{"compound": "reduced-density amorphous InGaZnO₄ (ρ = 4.75 g cm⁻³)", "system": "O atom (bonded to 2 Ga and 1 Zn; 2.76 Å from the defect) at an O vacancy holding one H (charge -1; as H on metal; the missing O was bonded to 2 In and 1 Ga; nearest metals Ga at 1.7 Å, In at 1.9 Å, Ga at 3.3 Å, Zn at 3.6 Å and In at 3.7 Å)", "method": "LAK on r²SCAN geometries", "remark": "such values missed their lab check; a learned potential made the glass; it may ionize in a larger cell; metals trap two of the electrons, and in HSE06 such forms are almost never as stable as charge +1", "NQCC C_Q for ¹⁷O [MHz]": 4.68}
{"compound": "reaction Ru(CH3)Cp(CO)2(g) + 6 NH3(g) → Ru(s) + 6 HCN(g) + 2 CO(g) + 10 H2(g)", "method": "r²SCAN+rVV10//rev-vdW-DF2", "remark": "this method missed its lab check, putting depositions too far uphill", "reaction energy (electronic) [eV]": 15.85, "free energy of reaction, ΔG_r, at 200 °C and a partial pressure of 1 bar for each gas [eV]": 6.44, "free energy of reaction, ΔG_r, at 300 °C and a partial pressure of 1 bar for each gas [eV]": 4.97, "free energy of reaction, ΔG_r, at 400 °C and a partial pressure of 1 bar for each gas [eV]": 3.49}
{"compound": "freestanding Hf₀.₅Zr₀.₅O₂ membrane with (010) faces and 6 cation layers, derived from the monoclinic P21/c polymorph", "system": "interleaved Hf and Zr planes, top and bottom surfaces each with 2 HF adsorbed per 27 Å² cell", "method": "one-shot HSE06 on r²SCAN+rVV10 orbitals and geometries", "remark": "not checked against measurements; sensitive to the arrangement of H; the k-mesh can miss a band edge", "ionisation potential averaged over the two faces [eV]": 8.40, "E_ea averaged over the two sides [eV]": 2.77, "calculated band-gap energy (counting any surface states) [eV]": 5.63}
{"compound": "aqueous half-reaction [Ce(C2O4)(H2O)6]²⁺ + e⁻ ⇌ [Ce(C2O4)(H2O)6]⁺", "system": "ligand, in any protonation state: oxalate", "method": "ωB97M-V/SMD//B3LYP-D4 with 12 explicit outer waters", "remark": "the method's mean absolute error on like measurements is 0.19 V", "standard reduction potential on the SHE scale [V]": 1.69}
{"compound": "fcc iridium", "system": "titanium at a substitutional site", "method": "RPBE", "remark": "the same calculation in PBEsol missed its lab check", "relaxation volume ΔV_rel [Å³]": 0.5, "slope of the defect formation energy versus biaxial strain in the (111) plane (tensile positive) [meV/%]": -14, "∂E_form/∂ε for [100] uniaxial loading with free lateral relaxation, tensile strain positive [meV/%]": -4}
{"compound": "alpha-cristobalite SiO₂ (101) surface, single silanol coverage 4.9 /nm²", "system": "reaction O-Si(SiCl3)Cl2* + H2O + H2O → O-Si(SiCl3)Cl(OH)* + HCl + H2O (co-reactant's ligand exchange; following O-H* + Si2Cl6 → O-Si(SiCl3)Cl2* + HCl; the grafted Si is bonded to one O of the surface; SiCl3 = trichlorosilyl), surface cell area 1.63 nm²", "method": "ωB97M-V//r²SCAN+rVV10 with a CCSD(T) cluster correction", "remark": "not checked against measurements", "binding energy of both co-adsorbed molecules before reaction, negative if bound [eV]": -1.09, "E(separated products) − E(separated reactants) [eV]": 0.03, "energy of the adsorbed products relative to the separated reactants, before desorption [eV]": -0.65, "energy required to desorb both gaseous products [eV]": 0.68}
{"compound": "bare RuAl(110)", "system": "Ru atom (bonded to 7 C, and to 2 Al and 2 Ru of the surface) of intact adsorbed Ru(EtCp)2, coverage 1.00 per nm²", "method": "RPBE ΔSCF on r²SCAN+rVV10 geometries", "remark": "its lab check passed, but had no case like this; partly dissociated, with a bond stretched by over 18%; its calibration, in a metal, may not carry over; at best metastable, as a reacted form is lower; less sure for a transition metal in a compound", "Ru 3d5/2 core-electron binding energy (CEBE) from E_F on a scale anchored to one measured line [eV]": 279.67}
{"compound": "the second intermediate in the aqueous cleavage of the Si-N bond of SiF3-NH2 (a cluster model of silicon nitride) by water", "system": "3 further explicit waters, in pure water, associative path; at this point: adduct", "method": "ωB97M-V/SMD//B3LYP-D4", "Wiberg index of the scissile Si–N bond to the leaving group": 0.76, "charge of the central Si in Knizia's intrinsic atomic orbital scheme [e]": 1.97, "IAO partial charge of the leaving nitrogen atom [e]": -1.02, "WBI of the newly formed Si–O bond": 0.65}
{"compound": "amorphous multicomponent oxide with In, Ga and Zn cations in a mole ratio of 4:2:3", "system": "In atom (bonded to 5 O; 2.63 Å from the defect) at interstitial H (charge +1; as a hydroxyl; nearest metals In at 2.6 Å, In at 2.6 Å, In at 2.7 Å, Ga at 2.8 Å and In at 3.0 Å)", "method": "HSE06 on r²SCAN geometries", "remark": "such values missed their lab check, which had only other elements; a learned potential made the glass; the sign means little, as η is near 1", "C_Q(¹¹⁵In) [MHz]": 248}
{"compound": "rearranged bare (010)-oriented beta-Ga₂O₃ surface that has adsorbed 7.3 × 10¹⁴ HBr molecules/cm²", "system": "surface unit cell of 1.37 nm²", "method": "HSE06//r²SCAN+rVV10", "remark": "a rebuilt layer, which a real surface needn't reach", "modification-induced vacuum level shift, measured against the potential deep inside the slab [eV]": 0.42}
{"compound": "PhEt adsorbed on Mo(110)", "system": "PhEt: ethylbenzene", "method": "detailed balance with unit sticking on r²SCAN+rVV10//rev-vdW-DF2", "remark": "the same calculation in rev-vdW-DF2 missed its lab check on binding energies", "log10 of the desorption rate constant in s⁻¹ at 200 °C": -13.6, "log10 of the desorption rate constant in s⁻¹ at 300 °C": -8.0, "log10 of the desorption rate constant in s⁻¹ at 400 °C": -4.2}
{"compound": "Y/F co-doped SrTiO₃ perovskite (1 Y replacing Ti and 1 F replacing O per 4 f.u.)", "system": "most stable configuration found, fully relaxed, P1 symmetry, pseudocubic a ≤ b ≤ c", "method": "r²SCAN+rVV10", "remark": "not checked against measurements; the cell is polar, so this may be a frozen ferroelectric's response; omits the quantum motion that keeps real SrTiO3 non-polar; includes local shifts around the defects", "ionic polarization calculated from formal charges [μC/cm2]": 12.6}
{"compound": "trigonal Al₃Pt₂", "space_group": "P3̄m1, trigonal", "system": "off-center O on the Pt site", "method": "r²SCAN + defect scattering theory", "remark": "not checked against measurements", "Δρ_0,avg/c in the dilute limit [μΩ cm per at.%]": 26.6, "specific residual resistivity along the a axis (dilute limit) [μΩ cm per at.%]": 21.2, "Δρ_0,c per at.% in the dilute limit [μΩ cm per at.%]": 37.3}
{"compound": "fcc Cu(111)/C (3 atoms/nm²)/fcc Cu(111) interface", "system": "written bottom/top, close-packed rows ∥, the two leads aligned with each other", "method": "r²SCAN + Landauer transport", "remark": "this method missed its lab check on sharp joins of pure metals; an idealized interface", "resistance-area product [fΩ m²]": 0.305, "mean electron reflectivity [%]": 25.4, "Landauer conductance per unit cross-sectional area [×10¹⁵ S/m²]": 0.8321}
{"compound": "Pt(111) (clean surface)", "system": "reaction Mo(PhEt)2 → C16H19Mo* + H* (by C-H scission; Mo(PhEt)2 = bis(ethylbenzene)molybdenum), 1.07 nm² supercell, gas pressure 10 Pa", "method": "transition-state theory on optB88-vdW//r²SCAN+rVV10", "remark": "r2SCAN+rVV10 missed its lab check on sticking probabilities; crowded by its periodic images; the adsorbed molecule has a nearly broken bond; with estimated vibrations", "activation energy of the reaction from the adsorbed state, from the local Arrhenius slope at 250 °C [eV]": 1.17, "log10 of the forward rate constant from the adsorbed state (s⁻¹) at 250 °C": 4.1}
{"compound": "HfO₂, tetragonal, S.G. P42/nmc, cation sites 12.5% Lu and 12.5% Nb", "system": "fully relaxed, single Hf₂₄Lu₄Nb₄O₆₄ SQS", "method": "r2SCAN", "remark": "not checked against measurements; the tetragonal cell is distorted, and is tetragonal only on average", "orientationally averaged ε_∞": 4.81}
{"compound": "amorphous Si₃N₄ film surface with NH₂ and NH site densities of 4.3 and 4.3 nm⁻², respectively", "system": "reaction [C5H7O2]* + Ru(cymene)(chd) → [C5H7O2]Ru(cymene)* + chd (Ru(cymene)(chd) = (1,3-cyclohexadiene)(p-cymene)ruthenium) at a full inhibitor layer of acetylacetone (enol) (bound by Hacac + NH2* → C5H7O2* + NH3; 3.4 per nm²), less one molecule per cell,, 1.16 nm² supercell, gas pressure 10 Pa", "method": "transition-state theory on rev-vdW-DF2//r²SCAN+rVV10", "remark": "not checked against measurements; from a constrained structure, not a true saddle; its edge-sharing tetrahedra may be unusually reactive; one patch of a glass that a learned potential made; the products lie above the transition state; the slab has a lower form; with estimated vibrations", "log10 of the fraction of impinging molecules that react at 250 °C": -24.0}
{"compound": "heterostructure of Al₂O₃ on 4H-SiC with (0001) substrate orientation", "system": "Al atom (bonded to 4 O at 1.80 to 2.14 Å and 1 C at 2.06 Å; 1.1 Å into the amorphous Al2O3 from the interface at the C face (000-1) of 4H-SiC) in a stack", "method": "HSE06 ΔSCF", "remark": "atoms' shifts narrowly missed their lab check; one small model of the interface; the frozen core made Al's shifts 12% off in test molecules", "Al 2p core-level shift with respect to the mean binding energy in the a-Al₂O₃ interior [eV]": -0.59}
{"compound": "3-atom Cu cluster on bare bixbyite In2O3(111)", "system": "no reaction with the surface", "method": "r²SCAN+rVV10", "remark": "this method missed its lab check", "energy of the heaped or upright form less the flat-lying form [eV]": 0.28}
{"compound": "gas-phase dissociative electron attachment e⁻ + EtCp → C5H4⁻ (SMILES [C]1C=CC=C1) + C2H5", "system": "parent molecule: ethylcyclopentadienyl radical", "method": "CCSD(T)//ωB97X-D3(BJ)", "remark": "not checked against measurements", "thermodynamic energy threshold E_thr at 0 K [eV]": 2.67}
{"compound": "elementary step CH₂NH₂* + * → CH₂* + NH₂* on Si-terminated TiSi₂(111) in the C54 phase", "method": "harmonic transition-state theory on rev-vdW-DF2", "remark": "this method missed its lab check on barriers", "log10 of the forward rate constant in s⁻¹ at 200 °C": 1.8, "log10 of the forward rate constant in s⁻¹ at 300 °C": 3.8, "log10 of the forward rate constant in s⁻¹ at 400 °C": 5.3, "log10 k_b (s⁻¹ per site, unit coverages) at 300 °C": -1.8}
{"compound": "C14 Laves phase Re₂Lu", "system": "cell and coordinates from the r²SCAN meta-GGA", "method": "HSE06 + Boltzmann transport with a constant mean free path", "remark": "not checked against measurements", "three-axis average of the transverse orbital MR at a field-mean free path product of 100 T nm [%]": 1.6, "three-axis average of the transverse orbital MR at a field-mean free path product of 1000 T nm [%]": 44, "longitudinal orbital magnetoresistance Δρ/ρ at Bℓ = 100 T nm, averaged over three axes [%]": 0.58, "longitudinal orbital magnetoresistance Δρ/ρ at Bℓ = 1000 T nm, averaged over three axes [%]": 9.8}
{"compound": "Ni single atom on defective free-standing 1H-WSe₂ monolayer with a four-atom vacancy (1 W + 3 neighbouring Se) cut from the upper side", "system": "adsorption from the upper side, relaxed", "method": "r²SCAN+rVV10", "net Bader charge of Ni [e]": 0.18, "m_Hirshfeld(Ni) [Bohr magnetons]": 0.00, "total magnetic moment [Bohr magnetons]": 0, "nearest-neighbor Ni–Se distance [Å]": 2.34, "nearest-neighbor Ni–W distance [Å]": 2.56}
{"compound": "an O vacancy near the interface of monoclinic HfO2(001) on amorphous SiO2", "system": "2.5 Å into the monoclinic HfO2 from interface 1, at a site bonded to 4 Hf", "method": "HSE06", "remark": "one site in one model", "net spin polarization N↑ − N↓ in charge state 0 [Bohr magnetons]": 0.00, "minimum Hf–Hf distance across the vacancy (q = 0) [Å]": 3.30}